Calculated properties

atomic Cl adsorbed on α-quartz SiO2(10-10) with 7.6 vicinal silanols per nm², coverage of 0.76 × 10¹⁴ cm⁻²; rev-vdW-DF2//r2SCAN+rVV10 (remark: the same calculation in r2SCAN+rVV10 missed its lab check); adsorption energy (negative if bound) -0.52 eV; adsorption energy per half Cl2 molecule consumed, free Cl2 as reference 0.89 eV
EtOH adsorbed on fluorinated α-Al2O3(0001), with 15.3 bridging F per nm², non-dissociative adsorption, θ = 0.73 nm⁻²; ωB97M-V//r2SCAN+rVV10 (remark: not checked against measurements); adsorption energy (negative if bound) -0.29 eV
HF adsorbate on Si(111) with a complete Si–CH3 termination layer, non-dissociative adsorption, θ = 0.87 nm⁻²; rev-vdW-DF2//r2SCAN+rVV10 (remark: not checked against measurements); adsorption energy (negative if bound) -0.12 eV
HNMe2 adsorbed on hydroxylated monoclinic HfO2(-111), with 2.3 terminal OH and 2.3 bridging OH per nm², non-dissociative adsorption, θ = 0.76 nm⁻²; rev-vdW-DF2//r2SCAN+rVV10 (remark: not checked against measurements); adsorption energy (negative if bound) -1.35 eV